Simulation summary

compound	symmetry	theory	result
C2H12F6N2O6P2U2	P-1	r²SCAN+rVV10	net moment 0.06 μB/atom
monoclinic Ba3Sn2N2	#11	r²SCAN+rVV10	electrons per atom (filled shells, Ba 5p) 5.9; band centre from the Fermi level (filled shells, Ba 5p) -13.11 eV; electrons per atom (filled shells, Sn 5s) 1.5; band centre from the Fermi level (filled shells, Sn 5s) -6.69 eV; electrons per atom (filled shells, Sn 5p) 2.7; band centre from the Fermi level (filled shells, Sn 5p) -1.84 eV
cubic K2Pt	#225	DFT (r2SCAN)	electrons per atom (filled shells, K 3p) 6.0; band centre from the valence band top (filled shells, K 3p) -13.80 eV; electrons per atom (filled shells, Pt 5d) 9.7; band centre from the valence band top (filled shells, Pt 5d) -0.13 eV
orthorhombic C6H12CuN2O8	#43	r²SCAN+rVV10	bulk over shear modulus 2.19; longitudinal sound speed 4.69 km/s; transverse sound speed 2.50 km/s; mean sound speed 2.79 km/s; Debye temperature 407 K; minimum lattice thermal conductivity 1.3 W/(m K)
hexagonal HfNi3Ga2	#194	DFT (r2SCAN)	absorption of a small sphere in water (400 to 700 nm) 16 μm²/μm³; absorption of a small sphere in water (700 to 1350 nm) 7.4 μm²/μm³
monoclinic RhIr2B2	#11	DFT (r2SCAN)	colour CIELAB (L*) 76; colour CIELAB (a*) 2; colour CIELAB (b*) 1; colour CIELAB (C*) 2
orthorhombic MgPt5	#65	DFT (r2SCAN)	states at the Fermi level per eV per atom of its element (Pt 5d) 0.80
trigonal PuBrCl	#156	r²SCAN+rVV10	mean Bader basin volume (Pu) 22.7 Å³; mean Bader basin volume (Br) 33.4 Å³; mean Bader basin volume (Cl) 29.3 Å³